Calculated properties

formula; space group; case; theory; remark; surface energy [J/m²]
hafnium; Fm3̄m; (210) facet; r²SCAN; -; 1.9
SrLaAl; P6₃/mmc; (112̄4) facet; r²SCAN; -; 0.8
B19 TiPd; -; (111) facet; r²SCAN; -; 1.7
Y₂BeC₂; I4/mmm; (110) facet; r2SCAN+rVV10; -; 1.3
Sc₄In₂O₉; P3̄c1; (011̄2) facet; r²SCAN; -; 1.3
Ag₃BiSe₄; I4̄2m; (114) facet; r2SCAN+rVV10; perhaps lowered by a distortion; 0.3
RhGaGe; P2₁/m; (100) facet; r²SCAN; -; 0.7
Ge₂SiSe₆; C2/c; (111̄) facet; r2SCAN+rVV10; -; 0.4
Ti₂Ta₃Mo₄; I4/mmm; (109) facet; r²SCAN; -; 2.5
Ti₆Ni₁₆Ge₇; Fm3̄m; (111) facet, no spin; r²SCAN; -; 2.1
Y2InGe2; Cmmm; (150) surface; r²SCAN; -; 0.8
TaRuP; Pnma; (112) facet; r²SCAN; -; 2.1
La₅Sb₄Te; Immm; (010) facet; r²SCAN; -; 0.5
Tl₂CdSiTe₄; I4̄2m; (100) facet; r2SCAN+rVV10; -; 0.3
ThFe₃Al₂; P6/mmm; (112̄1) facet; r²SCAN; -; 1.7
zirconium monogermanide; Pnma; (110) facet; r²SCAN; -; 1.5